| Crystal | Space group | Case | Theory | Remark | Result |
|---|---|---|---|---|---|
| rutile GeO2 | P42/mnm | (101) surface, 4.8 Å film | LDA | doubtful: it includes the strain energy of another functional's geometry | surface energy per unit area 1.37 J/m^2 |
| InGaSe2 | P63mc | sheet, 3 layers | PBE+D3(BJ) | doubtful | ionization potential 5.13 eV |
| Si6ON7 | #1 | dopants far apart | r2SCAN+D3(BJ) | doubtful: it includes the strain energy of another functional's geometry | pair interaction energy E_int (negative values indicate attraction) -2.073 eV |
| In2Ga4Sb3As3 | P3m1 | neutral Ga interstitial, 36-atom cell, from the pure elements | PET-MAD-S 1.6 (machine-learned potential) | - | defect formation energy 1.52 eV |
| Cd8Zn4Se5S3Te4 | #1 | - | r²SCAN | - | computed largest spacing between adjacent energy levels near the Fermi level 1.235 eV; computed highest occupied to lowest unoccupied eigenvalue gap 1.235 eV |
| MoSeTe | #6 | - | LDA | doubtful: it includes the strain energy of another functional's geometry | heat of formation -0.43 eV per atom |
| TiMoAlC (11-20) surface | #164 | film thickness 6.0 Å | PET-MAD-S 1.6 (machine-learned potential) | - | surface energy per unit area 2.56 J/m^2 |
| KYSO | #10 | - | GGA-PBEsol | - | average electronic part of the relative permittivity 4.343; static refractive index n(0) averaged over directions 2.084 |